Task: estimate the SG4 result for Cs₂AuAs (Cmcm).
Answer: lowest ω_opt(Γ) (< 0 if imaginary) 33.98 cm-1

Q: What does PET-OMat-S (machine-learned potential) give for Ga₂Al₂NP₃ (Cm)?
A: The lowest ω_opt(Γ) (< 0 if imaginary) is 87.41 cm-1.

Q: What does LDA give for hcp Cu (P63/mmc)?
A: The lowest ω_opt(Γ) (< 0 if imaginary) is 117.9 cm-1.

Q: What does PBEsol give for Si₃ZrO₈ (P4̄2m)?
A: The lowest ω_opt(Γ) (< 0 if imaginary) is -184.7 cm-1, the mean electronic dielectric constant ε∞ is 4.058, the long-wavelength refractive index n∞ averaged over polarisation directions is 2.014 and the birefringence n∥ − n⊥ relative to the optic axis is -0.030.

Q: What does PET-OMAD-S (machine-learned potential) give for La₂RhPt₃Si₄ (P4̄m2)?
A: The lowest ω_opt(Γ) (< 0 if imaginary) is 72.64 cm-1.

Q: What does PBEsol give for ScMnGe (Pnma) (remark: not the ground state)?
A: The lowest ω_opt(Γ) (< 0 if imaginary) is 98.58 cm-1.

Q: What does PET-OMAD-S (machine-learned potential) give for ScTiCu₂Si₂ (P2₁/m)?
A: The lowest ω_opt(Γ) (< 0 if imaginary) is 82.86 cm-1.

Task: estimate the EAM (force field) result for Pd₃CoPtNi₇ (Pmm2).
Answer: lowest ω_opt(Γ) (< 0 if imaginary) 76.78 cm-1